Calculated properties

1. PdRhFe6 in Cmmm, No. 65: r²SCAN abs. cross section per particle volume (small sphere in water, 400–700 nm) 15 μm²/μm³, abs. cross section per particle volume (small sphere in water, 700–1350 nm) 4.8 μm²/μm³